Computed values

Q: What does HSE06 give for BaSr2Hg4 intermetallic (space group No. 71) (-1.5% biaxial strain parallel to (001))?
A: The computed band-gap energy is 0.00 eV.